Computed values

Crystal & Symmetry & System & Method & Remark & Result \\
\hline
interstitially incorporated Rh in amorphous In₂O₃ & - & charge +3, Fermi level at mid-gap, mean over cells' lowest sites & HSE06 on r2SCAN geometries & not checked against measurements; a learned potential made the glass; charge or spin leaves the guest in some cells; an electronic state is unsure & insertion energy relative to an isolated Rh atom -6.99 eV \\
single Ir impurity in carbon-doped silicon oxide (SiCOH) with 25% CH₂ bridging & - & charge +3, Fermi level at mid-gap, mean over cells' lowest sites & PBEsol on r2SCAN geometries & not checked against measurements; the glass is a bond-switching model & solution energy with bulk iridium as the reference state 11.30 eV; insertion energy relative to an isolated Ir atom 2.92 eV \\
ruthenium monosilicide & Pm3̄m & one I atom captured by the Si monovacancy, I next to 8 Ru and 6 Si, including the vacancy's formation, I taken from HI with release of H2, removed Si referred to the pure element & RPBE on rescaled r2SCAN geometries & not checked against measurements & energy of solution ΔE_sol (ZPE not included) 6.16 eV; solution energy including r2SCAN zero-point energy 6.19 eV \\
CoAl & Pm-3m & P trapped at a vacancy of Co, P next to 8 Al and 6 Co, including the vacancy's formation, P taken from PH3 with release of H2, removed Co referred to the pure element & PBEsol on rescaled r2SCAN geometries & not checked against measurements; run without spin, though r2SCAN would give the crystal moments & energy of solution ΔE_sol (ZPE not included) 2.28 eV; solution energy including r2SCAN zero-point energy 2.09 eV \\
iridium & Fm3̄m & Sc_Ir & optB86b-vdW on r2SCAN geometries & not checked against measurements & E_sol(Sc) vs. bulk Sc -2.40 eV \\
interstitially incorporated Mo in amorphous GeSe & - & charge +3, Fermi level at mid-gap, mean over cells' lowest sites & DD-PBE0 on r2SCAN geometries & not checked against measurements; a learned potential made the glass & insertion energy relative to an isolated Mo atom -4.70 eV \\
an extra Li atom in amorphous Ta39Al14N47 & - & relaxed from the largest voids, mean over sites & r2SCAN meta-GGA & not checked against measurements; a learned potential made the glass & solution energy with bulk lithium as the reference state -0.30 eV \\
glassy TiSi₂O₆ & - & one N2 molecule, at one cell's lowest site, centred 3.13 Å from the nearest atom of the undisturbed glass, closest contact N to O 3.10 Å & r2SCAN on r2SCAN+rVV10 geometries & not checked against measurements; a learned potential made the glass & solution energy (relative to the free gas, negative if bound) -0.07 eV \\
interstitially incorporated In in amorphous Ni₆₀Nb₄₀ & - & relaxed from the largest voids, mean over sites & RPBE on r2SCAN geometries & not checked against measurements; a learned potential made the glass & solution energy with bulk indium as the reference state 1.17 eV; E_sol at the saddle point of the easiest hop, referenced to bulk In 2.52 eV \\
tantalum mononitride & P6̄2m & Os_Ta, the lowest of the inequivalent sites, rich limits set by the pure elements or spontaneous vacancies, ignoring other compounds & optB86b-vdW on r2SCAN geometries & not checked against measurements; may not be converged with the cell's size & heat of solution of bulk osmium at the Ta-rich limit 3.97 eV; heat of solution of bulk osmium at the N-rich limit 1.29 eV \\
zirconium disilicide & Cmcm & one B atom captured by the Si monovacancy, the lowest of the inequivalent Si sites, B next to 2 Si, including the vacancy's formation, B taken from B2H6 with release of H2, removed Si referred to the pure element & r2SCAN meta-GGA & not checked against measurements & energy of solution ΔE_sol (ZPE not included) 0.39 eV; ZPE-corrected solution energy 0.03 eV \\
molybdenum phosphide & P6̄m2 & Li_Mo, rich limits set by the pure elements or spontaneous vacancies, ignoring other compounds & r2SCAN meta-GGA & not checked against measurements & heat of solution of bulk lithium at the Mo-rich limit 1.08 eV; heat of solution of bulk lithium at the P-rich limit -0.34 eV \\
CuAl$_{2}$ (copper dialuminide) & I4/mcm & bismuth incorporated on the aluminum sublattice & PBEsol on r2SCAN geometries & not checked against measurements & defect formation energy of dissolved Bi, chemical potentials fixed by bulk Bi and bulk Al 1.30 eV \\
MoN & Pnma & Ir on Mo's site, rich limits set by the pure elements or spontaneous vacancies, ignoring other compounds & PBEsol on r2SCAN geometries & not checked against measurements; the perfect host can distort, which makes this less sure & heat of solution of bulk iridium at the Mo-rich limit 3.30 eV; heat of solution of bulk iridium at the N-rich limit 2.23 eV \\
a-SiO₂ with one OH per six Si and one extra Ir atom & - & charge 0, mean over cells' lowest sites & PBEsol on r2SCAN geometries & not checked against measurements; the glass is a bond-switching model & solution energy with bulk iridium as the reference state 4.55 eV; insertion energy relative to an isolated Ir atom -3.83 eV \\
Mo3Si & Pm-3n & Li on Si's site & optB86b-vdW on r2SCAN geometries & not checked against measurements & defect formation energy of dissolved Li, chemical potentials fixed by bulk Li and bulk Si 1.97 eV \\
interstitially incorporated Co in amorphous MgAl₂O₄ & - & charge 0, mean over cells' lowest sites & HSE06 on r2SCAN geometries & not checked against measurements; a learned potential made the glass & insertion energy relative to an isolated Co atom -0.66 eV \\
Nb4N3 & I4/mmm & O trapped at a vacancy of N, the lowest of the inequivalent N sites, O next to 6 Nb, including the vacancy's formation, O taken from O2 gas, removed N referred to the pure element & r2SCAN meta-GGA & not checked against measurements & energy of solution ΔE_sol (ZPE not included) -1.32 eV; ZPE-corrected solution energy -1.30 eV \\
an extra Ti atom in amorphous Si2N2O & - & charge 0, mean over cells' lowest sites & HSE06 on r2SCAN geometries & not checked against measurements; a learned potential made the glass; the guest binds to a flaw of the glass in some cells; the glass settled further in some cells & insertion energy relative to an isolated Ti atom -4.67 eV \\
RhSi & Pnma & interstitial Mn & r2SCAN meta-GGA & not checked against measurements & E_sol(Mn) vs. bulk Mn 2.64 eV \\
amorphous MgAl2O4 & - & one Ne atom, at one cell's lowest site, centred 2.33 Å from the nearest atom of the undisturbed glass, closest contact Ne to O 2.49 Å & PBE0-D3(BJ) on r2SCAN+rVV10 geometries & not checked against measurements; a learned potential made the glass & solution energy (relative to the free gas, negative if bound) 0.65 eV \\
TiAlN₂ & I4₁/amd & Bi_N, an ordered alloy & PBEsol on r2SCAN geometries & not checked against measurements & solution energy of Bi relative to bulk Bi and N₂ 14.17 eV \\
interstitially incorporated Co in amorphous GeO₂ & - & charge 0, mean over cells' lowest sites & r2SCAN+rVV10 on r2SCAN geometries & not checked against measurements; a learned potential made the glass & solution energy with bulk cobalt as the reference state 0.55 eV; insertion energy relative to an isolated Co atom -4.34 eV \\
tantalum disilicide & P6₂22 & one P atom captured by the Ta monovacancy, P next to 7 Si and 2 Ta, including the vacancy's formation, P taken from P2 gas, removed Ta referred to the pure element & r2SCAN meta-GGA & not checked against measurements & energy of solution ΔE_sol (ZPE not included) 3.69 eV; ZPE-corrected solution energy 3.71 eV \\
tungsten mononitride & Pm3̄m & one S atom captured by the N monovacancy, S next to 4 W and 8 N, including the vacancy's formation, S taken from S2 gas, removed N referred to the pure element & r2SCAN+rVV10 on rescaled r2SCAN geometries & not checked against measurements & energy of solution ΔE_sol (ZPE not included) 1.93 eV; solution energy including r2SCAN zero-point energy 1.98 eV \\
ScAl & Pm3̄m & Sb_Al, rich limits set by the pure elements or spontaneous vacancies, ignoring other compounds & PBEsol on r2SCAN geometries & not checked against measurements & heat of solution of bulk antimony at the Sc-rich limit -0.80 eV; heat of solution of bulk antimony at the Al-rich limit 0.13 eV \\
Ru₂Al₃ & I4/mmm & Mn_Ru, rich limits set by the pure elements or spontaneous vacancies, ignoring other compounds & PBEsol on r2SCAN geometries & not checked against measurements & heat of solution of bulk manganese at the Ru-rich limit 1.15 eV; heat of solution of bulk manganese at the Al-rich limit -0.53 eV \\
titanium disilicide & Cmcm & Hf_Ti, rich limits set by the pure elements or spontaneous vacancies, ignoring other compounds & optB86b-vdW on r2SCAN geometries & not checked against measurements & heat of solution of bulk hafnium at the Ti-rich limit 0.20 eV; heat of solution of bulk hafnium at the Si-rich limit -1.50 eV \\
zirconium mononitride & Fm3̄m & Feᵢ & optB86b-vdW on r2SCAN geometries & not checked against measurements & E_sol(Fe) vs. bulk Fe 6.28 eV \\
tantalum diboride & P6/mmm & Gaᵢ & r2SCAN meta-GGA & not checked against measurements; the ideal crystal is unstable in this method; it pushes an atom of B off its site & E_sol(Ga) vs. bulk Ga 8.48 eV \\
W & Pm-3n & interstitial Ir & PBEsol on r2SCAN geometries & not checked against measurements & E_sol(Ir) vs. bulk Ir 6.90 eV \\
single Sc interstitial in amorphous sp² BN & - & charge +2, Fermi level at mid-gap, mean over cells' lowest sites & r2SCAN meta-GGA & not checked against measurements; the glass is a bond-switching model; charge or spin leaves the guest in some cells; the guest binds to a flaw of the glass in some cells; the glass settled further in some cells & solution energy with bulk scandium as the reference state -1.90 eV; insertion energy relative to an isolated Sc atom -5.91 eV \\